Computed values

ScAlN2 [P2/m, #10], neutral missing scandium atom (site 2 of 3), 32-atom supercell by DFT (PBEsol) (remark: doubtful: the moment doesn't fit the electron count, so bands are partly filled on this k-mesh) -> net spin moment of the cell 0.598 μB, largest spin moment on one atom 0.175 μB
CsSn2Br5 [Fmmm, #69], neutral missing bromine atom (4-fold site), 32-atom supercell by r2SCAN meta-GGA (remark: doubtful) -> net spin moment of the cell 0.333 μB, largest spin moment on one atom 0.097 μB
stannite Cu2HgGeS4 [I-42m], Re substituting for Ge, 1 in 4 by r2SCAN meta-GGA -> net spin moment of the cell 1.074 μB, largest spin moment on one atom 0.520 μB
BiAlF6 [R-3, #148], hafnium replacing bismuth, 1 out of 4 by r2SCAN+rVV10 -> net spin moment of the cell 1 μB, largest spin moment on one atom 0.076 μB
Sn5Ge3Si4 [P3m1, #156], antimony replacing tin (site 4 of 5), dopant: Sb, 6.67% by r2SCAN meta-GGA (remark: doubtful) -> net spin moment of the cell 0.434 μB, largest spin moment on one atom 0.031 μB
rock-salt cadmium(II) sulfide [Fm-3m, #225], antimony replacing cadmium, dopant: Sb, 25% by BLYP (remark: doubtful) -> net spin moment of the cell 0.119 μB, largest spin moment on one atom 0.045 μB
Li2US3 [C2/m, #12], neutral native sulfur interstitial, 36-atom supercell by DFT (PBEsol) -> net spin moment of the cell 10 μB, largest spin moment on one atom 1.600 μB
NiIn2GeO6 [R3], Al substituting for Ge, 1 in 4 by r2SCAN+rVV10 -> net spin moment of the cell 7 μB, largest spin moment on one atom 1.673 μB
CaY2ZrO6 [R3, #146], titanium replacing yttrium (site 2 of 2), 1 out of 8 by r2SCAN meta-GGA -> net spin moment of the cell 1 μB, largest spin moment on one atom 0.736 μB
zinc-blende aluminium nitride, chromium replacing aluminum, 1 out of 27 by r2SCAN meta-GGA -> net spin moment of the cell 3 μB, largest spin moment on one atom 2.407 μB
WMo2VTe8 [P3m1, #156], neutral missing tellurium atom (site 4 of 8), 36-atom supercell by r2SCAN+rVV10 -> net spin moment of the cell 5.055 μB, largest spin moment on one atom 1.252 μB
MgCd2HgS4 [I-42m, #121], copper replacing magnesium, 1 out of 4 by DFT (PBEsol) (remark: doubtful) -> net spin moment of the cell 0.404 μB, largest spin moment on one atom 0.132 μB
CaGa4O7 [C2/c, #15], carbon replacing oxygen (site 2 of 4), dopant: C, 3.57% by r2SCAN meta-GGA -> net spin moment of the cell 2 μB, largest spin moment on one atom 1.100 μB
pseudobrookite magnesium dititanate, gallium replacing magnesium, dopant: Ga, 16.7% by SOGGA11 (remark: doubtful: the moment doesn't fit the electron count, so bands are partly filled on this k-mesh) -> net spin moment of the cell 0.550 μB, largest spin moment on one atom 0.067 μB
Be3CdZn3S7 [R3m, #160], neutral missing zinc atom (site 2 of 3), 42-atom supercell by BEEF-vdW (remark: doubtful: the moment doesn't fit the electron count, so bands are partly filled on this k-mesh) -> net spin moment of the cell 0.792 μB, largest spin moment on one atom 0.261 μB
RbLiSiF6 [P312, #149], neutral native fluorine interstitial, 27-atom supercell by r2SCAN+D4 -> net spin moment of the cell 1 μB, largest spin moment on one atom 0.866 μB
K2SnSeTe [P21/m, #11], bismuth replacing tellurium, dopant: Bi, 25% by SOGGA (remark: doubtful) -> net spin moment of the cell 0.455 μB, largest spin moment on one atom 0.051 μB
cobalt(II) fluorosulfate [P-3, #147], neutral native sulfur interstitial, 33-atom supercell by r2SCAN+rVV10 -> net spin moment of the cell 9 μB, largest spin moment on one atom 2.667 μB
Hf3SnS4Se4 [P3m1, #156], antimony replacing sulfur (site 2 of 4), 1 out of 12 by DFT-LDA (remark: doubtful) -> net spin moment of the cell 0.000 μB, largest spin moment on one atom 0.000 μB
MgZnS2 [P3m1, #156], gold replacing magnesium, 1 out of 9 by DFT-LDA -> net spin moment of the cell 0.964 μB, largest spin moment on one atom 0.229 μB
K2MnI5 [I4mm], neutral Mn vacancy, 32-atom cell by DFT (PBEsol) -> net spin moment of the cell 13 μB, largest spin moment on one atom 4.140 μB
TlTaF6 [R-3, #148], cadmium replacing thallium, 1 out of 4 by PBEsol+SOC -> net spin moment of the cell 0.999 μB, largest spin moment on one atom 0.418 μB, largest orbital moment on one atom, in size 0.002 μB
ilmenite-type nickel titanium oxide, tin replacing nickel, dopant: Sn, 25% by r2SCAN+rVV10 (remark: not the ground state) -> net spin moment of the cell 6 μB, largest spin moment on one atom 1.675 μB
MnGa4Al [I4/mcm, #140], neutral oxygen interstitial defect, 24-atom supercell by MS1 (remark: doubtful) -> net spin moment of the cell 6.548 μB